Mo(CO)₆ on O/Mo(110) at an O precoverage of 11.4 atoms/nm², 1.75 nm² cell; optB88-vdW//rev-vdW-DF2 (remark: the same calculation in rev-vdW-DF2 missed its lab check on clean surfaces; the layer rearranges into a higher form than its reference, and a lower one may exist; the layer has a lower arrangement that the search missed); adsorption energy (negative values indicate binding): -1.01 eV; coverage-induced change in adsorption energy from the clean surface (positive if weaker): 3.39 eV
SiH₃(NiPr₂) adsorbate on non-crystalline SiO₂ with an areal density of 4.1 Si-CH₃ groups per nm², coverage 0.69 per nm², intact; r2SCAN+rVV10 (remark: not checked against measurements; one small patch, and a learned potential made the glass); E_ads (negative for stable adsorption): -0.56 eV